| Formula | Functional | Remark | log10 of the high-pressure-limit rate constant (cm³ molecule⁻¹ s⁻¹) at 100 °C | log10 of the high-pressure-limit rate constant (cm³ molecule⁻¹ s⁻¹) at 200 °C | log10 of the high-pressure-limit rate constant (cm³ molecule⁻¹ s⁻¹) at 300 °C | log10 of the high-pressure-limit rate constant (cm³ molecule⁻¹ s⁻¹) at 400 °C |
|---|---|---|---|---|---|---|
| ligand-exchange pathway from ScBr₃ + SiF₄ to ScBr₂F + SiBrF₃ in the gas phase | transition-state theory with Eckart tunneling on PBE0-D3(BJ)//ωB97X-D3(BJ) | not checked against measurements; part of the path wasn't followed, so the barrier may be higher | -15.9 | -15.6 | -15.3 | -15.1 |
| homogeneous gas-phase protolytic reaction between AlH(CH₃)Cl and H₂ producing AlH₂Cl and CH₄ | transition-state theory with Eckart tunneling on r2SCAN-D4//ωB97X-D3(BJ) | the same calculation in ωB97M-V missed its lab check on rates | -26.5 | -23.6 | -21.6 | -20.2 |